Simulation summary

tetragonal Zn$_{2}$PdNb (space group P4/mmm, no. 123) was studied in DFT-r2SCAN, where its ΔH$_{f}$ equals -0.31 eV atom⁻¹. cubic PdOsSb (space group F$\bar{4}$3m, no. 216) was studied in r2SCAN+SOC, where its ΔH$_{f}$ equals 0.32 eV atom⁻¹.